DFT results

## polar orthorhombic (space group No. 29) Hf$_{0.5}$Zr$_{0.5}$O$_{2}$ co-substituted with Gd (3.12% of cation sites) and Sc (3.12% of cation sites) plus compensating O-site vacancies (1.56% of O sites), zero external stress, random alloy modelled by one Hf$_{15}$Zr$_{15}$GdScO$_{63}$ SQS
r²SCAN+rVV10 results
effective CN of Sc: 6.7
average bond length of Sc: 2.168 Å
effective CN of O: 3.4
average bond length of O: 2.138 Å

## SiOCH model surface of methylated a-SiO$_{2}$ (2.8 Si-CH$_{3}$/nm², 1.4 OH/nm²), benzaldehyde adsorbed, surface cell area 1.45 nm²
r²SCAN+rVV10 results
remark: not checked against measurements; a lower, reacted state exists; one patch of a glass that a learned potential made; the slab may have a lower form
energy change on adsorption of the intact molecule (negative if bound): -0.85 eV